Relaxed structures from a DFT study of Hf(NMe2)4 adsorbed on bare 4H-SiC(11-20)

They can include metastable forms and reference structures, such as a clean host or a free molecule. Learned potentials proposed many of the starting structures, and made any amorphous part.

A slab (C64H24HfN4Si56), relaxed in r2SCAN+rVV10 with the first 48 atoms held:
149
Lattice="10.6518 0 0 0 10.0683 0 0 0 33" pbc="T T F"
C 5.322 3.176 5
C 10.648 3.176 5
C 0.009 8.21 5
C 5.334 8.21 5
C 3.58 0.685 5.093
C 8.906 0.686 5.093
C 1.751 5.72 5.093
C 7.077 5.72 5.093
Si 0.177 4.915 5.233
Si 5.503 4.915 5.233
Si 5.154 9.95 5.233
Si 10.48 9.95 5.233
Si 3.742 2.418 5.278
Si 9.068 2.418 5.278
Si 1.589 7.452 5.278
Si 6.915 7.453 5.278
Si 2.654 0.008 6.533
Si 7.98 0.009 6.532
C 0.896 0.635 6.545
C 6.222 0.635 6.545
Si 0.884 2.519 6.497
Si 6.21 2.519 6.497
Si 2.677 5.043 6.533
Si 8.003 5.043 6.533
C 4.435 5.669 6.545
C 9.761 5.669 6.545
Si 4.447 7.553 6.497
Si 9.773 7.553 6.497
C 2.646 3.164 6.559
C 7.971 3.164 6.558
C 2.685 8.198 6.559
C 8.011 8.198 6.559
C 3.536 0.614 8.109
C 8.862 0.615 8.109
Si 3.553 2.506 8.117
Si 8.879 2.507 8.117
C 0.009 3.133 8.095
C 5.335 3.133 8.095
Si 0.018 5.021 8.114
Si 5.344 5.021 8.114
C 1.795 5.648 8.109
C 7.121 5.649 8.109
Si 1.778 7.54 8.117
Si 7.104 7.542 8.118
C 5.322 8.167 8.096
C 10.648 8.167 8.095
Si 5.313 10.055 8.114
Si 10.639 10.055 8.114
C 6.216 0.618 9.64
Si 0.88 2.511 9.649
Si 6.212 2.512 9.641
C 2.658 3.143 9.64
C 7.987 3.146 9.644
Si 2.665 5.028 9.639
Si 7.998 5.034 9.646
C 4.443 5.65 9.639
Si 4.449 7.544 9.639
Si 9.769 7.544 9.644
C 2.672 8.179 9.637
Si 2.658 10.066 9.641
Si 7.993 10.061 9.644
C 0.882 0.614 9.658
C 9.776 5.649 9.655
C 7.994 8.175 9.658
C 3.537 0.617 11.171
C 8.867 0.615 11.176
Si 3.554 2.507 11.162
Si 8.881 2.509 11.171
C 0.01 3.128 11.201
C 5.336 3.132 11.191
Si 0.01 5.016 11.208
Si 5.348 5.022 11.164
C 1.788 5.648 11.167
C 7.122 5.649 11.181
Si 1.774 7.536 11.152
Si 7.102 7.54 11.202
C 5.322 8.17 11.185
C 10.649 8.171 11.198
Si 5.315 10.056 11.163
Si 10.642 10.064 11.213
Si 2.647 0.023 12.741
Si 7.996 0.002 12.741
C 6.232 0.63 12.731
C 2.644 3.165 12.716
C 7.973 3.163 12.731
Si 2.674 5.039 12.728
C 4.431 5.669 12.72
Si 9.747 7.52 12.737
C 2.682 8.21 12.693
C 0.889 0.623 12.793
Si 0.877 2.522 12.811
Si 6.218 2.514 12.784
Si 7.995 5.052 12.766
C 9.763 5.651 12.775
Si 4.447 7.551 12.765
C 7.999 8.191 12.775
Si 3.756 2.435 13.978
Si 9.077 2.406 14
Si 5.514 4.928 14.015
Si 1.639 7.417 13.956
Si 5.139 9.937 14.003
C 1.751 5.702 14.143
C 3.591 0.705 14.172
C 8.91 0.663 14.176
C 7.071 5.726 14.205
Si 6.959 7.516 14.204
C -0.001 3.171 14.307
C 5.333 3.184 14.287
Si 0.088 4.981 14.276
C 0.013 8.168 14.264
C 5.295 8.206 14.257
Si 10.572 10.037 14.29
H 7.61 0.043 15.766
H 8.241 4.876 15.909
N 10.23 5.613 16.002
N 7.565 7.996 16.047
H 2.121 8.976 16.065
N 0.252 10.016 16.115
Hf 9.759 7.874 16.222
H 2.251 0.637 16.269
C 7.195 9.38 16.465
H 6.103 9.46 16.501
C 1.65 9.839 16.549
H 1.052 4.226 16.645
C 9.102 4.837 16.581
H 9.312 1.222 16.655
H 9.416 3.797 16.715
H 1.599 5.897 16.668
H 6.912 6.061 16.682
H 5.679 7.322 16.696
H 0.267 1.915 16.897
C 0.747 5.254 16.868
C 6.73 7.103 16.911
C 10.328 0.997 16.97
H 7.566 9.592 17.476
H 8.844 5.238 17.569
H 1.681 9.7 17.628
H 0.441 5.328 17.91
H 10.327 0.647 18.009
H 6.923 7.302 17.966
H 1.881 7.514 18.137
N 10.443 7.808 18.154
H 8.427 8.178 18.68
C 1.06 7.66 18.836
C 9.4 8.004 19.145
H 1.288 8.544 19.449
H 1.042 6.798 19.519
H 9.291 7.131 19.806
H 9.607 8.877 19.781

A slab (C64H24HfN4Si56), relaxed in r2SCAN+rVV10 with the first 48 atoms held:
149
Lattice="10.6518 0 0 0 10.0683 0 0 0 33" pbc="T T F"
C 5.322 3.176 5
C 10.648 3.176 5
C 0.009 8.21 5
C 5.334 8.21 5
C 3.58 0.685 5.093
C 8.906 0.686 5.093
C 1.751 5.72 5.093
C 7.077 5.72 5.093
Si 0.177 4.915 5.233
Si 5.503 4.915 5.233
Si 5.154 9.95 5.233
Si 10.48 9.95 5.233
Si 3.742 2.418 5.278
Si 9.068 2.418 5.278
Si 1.589 7.452 5.278
Si 6.915 7.453 5.278
Si 2.654 0.008 6.533
Si 7.98 0.009 6.532
C 0.896 0.635 6.545
C 6.222 0.635 6.545
Si 0.884 2.519 6.497
Si 6.21 2.519 6.497
Si 2.677 5.043 6.533
Si 8.003 5.043 6.533
C 4.435 5.669 6.545
C 9.761 5.669 6.545
Si 4.447 7.553 6.497
Si 9.773 7.553 6.497
C 2.646 3.164 6.559
C 7.971 3.164 6.558
C 2.685 8.198 6.559
C 8.011 8.198 6.559
C 3.536 0.614 8.109
C 8.862 0.615 8.109
Si 3.553 2.506 8.117
Si 8.879 2.507 8.117
C 0.009 3.133 8.095
C 5.335 3.133 8.095
Si 0.018 5.021 8.114
Si 5.344 5.021 8.114
C 1.795 5.648 8.109
C 7.121 5.649 8.109
Si 1.778 7.54 8.117
Si 7.104 7.542 8.118
C 5.322 8.167 8.096
C 10.648 8.167 8.095
Si 5.313 10.055 8.114
Si 10.639 10.055 8.114
Si 7.989 0.002 9.647
C 0.888 0.617 9.642
Si 0.885 2.511 9.648
Si 6.212 2.504 9.642
Si 2.664 5.023 9.641
Si 7.995 5.024 9.639
C 4.439 5.653 9.634
C 9.767 5.652 9.64
Si 9.772 7.547 9.642
Si 4.444 7.551 9.638
C 2.669 8.18 9.641
C 7.998 8.181 9.641
Si 2.667 0.001 9.65
C 6.209 0.613 9.655
C 2.665 3.139 9.658
C 7.99 3.139 9.658
Si 5.342 5.017 11.144
C 3.542 0.616 11.184
C 8.865 0.615 11.179
Si 3.544 2.5 11.211
Si 8.887 2.505 11.204
C 0.014 3.134 11.198
C 5.329 3.133 11.196
Si 0.014 5.018 11.164
C 1.786 5.647 11.17
C 7.114 5.646 11.171
Si 1.772 7.545 11.165
Si 7.098 7.544 11.158
C 5.319 8.168 11.183
C 10.642 8.168 11.193
Si 5.314 10.061 11.207
Si 10.644 10.061 11.175
C 0.913 0.637 12.736
Si 6.237 2.494 12.731
Si 2.658 5.026 12.738
Si 8.001 5.018 12.731
C 4.409 5.66 12.693
C 9.746 5.666 12.733
C 2.678 8.206 12.712
C 8.001 8.2 12.721
Si 2.69 0.028 12.78
Si 7.99 0.022 12.76
C 6.215 0.616 12.79
Si 0.88 2.52 12.803
C 7.984 3.146 12.763
C 2.661 3.153 12.777
Si 9.762 7.55 12.786
Si 4.428 7.554 12.757
Si 0.173 4.899 14.02
Si 5.487 4.963 13.972
Si 1.577 7.47 13.982
Si 6.869 7.453 13.953
Si 10.471 9.959 14.016
C 3.587 0.657 14.224
C 8.909 0.673 14.197
Si 8.972 2.469 14.238
C 1.729 5.738 14.159
C 7.059 5.722 14.169
Si 5.197 9.947 14.238
Si 3.595 2.448 14.261
C 5.347 3.194 14.265
C 10.641 3.171 14.288
C 5.285 8.155 14.263
C 10.645 8.214 14.288
H 7.825 9.438 15.741
H 8.069 4.994 15.891
N 3.344 2.857 16.024
N 8.195 2.866 15.956
H 3.969 4.899 16.04
N 5.926 0.25 16.061
Hf 5.948 2.408 16.176
H 2.253 4.662 16.247
H 2.276 1.069 16.344
H 9.644 4.333 16.42
H 1.319 2.547 16.514
C 3.225 4.237 16.5
C 8.555 4.213 16.475
H 6.583 8.368 16.499
C 7.001 9.378 16.458
H 8.818 0.918 16.551
H 4.099 9.353 16.609
C 2.293 2.093 16.72
C 8.825 1.931 16.933
C 4.797 0.023 17.012
H 9.867 2.223 17.092
H 4.216 0.937 17.182
H 5.884 5.4 17.3
H 8.264 4.286 17.523
H 7.375 9.636 17.453
H 3.374 4.26 17.583
H 2.478 2.103 17.802
H 8.311 2.001 17.9
N 5.906 3.395 17.943
H 5.196 9.752 17.969
C 5.861 4.816 18.223
H 4.956 5.094 18.779
H 6.724 5.121 18.831
H 6.071 1.546 18.947
C 5.963 2.615 19.163
H 5.053 2.734 19.769
H 6.82 2.907 19.789
